lithium sulfide (P6$_{3}$/mmc, no. 194) (anion: S) was studied in HSE06+D3, where its ΔE$_{rxn}$ for hydrolytic decomposition yielding H$_{2}$S equals 0.13 eV per H₂O.